First-principles data

ordered Zr0.2Ti0.8N (I4/m), (001)-plane biaxial strain: +1%
functional: r²SCAN
strain normal to the (001) plane: -0.439 %

ordered Na0.8Li0.2F (I4/mmm), (001)-plane biaxial strain: +1%
functional: GGA-PBE
strain normal to the (001) plane: -0.515 %

Mg2SnSiN4 (I-4), -1% biaxial strain in the (001) plane
functional: GGA-PBEsol
strain normal to the (001) plane: 1.381 %

AgBr2F2Sb (P4mm), (001)-plane biaxial strain: +0.5%
functional: PBE+D3(BJ)
strain normal to the (001) plane: -0.824 %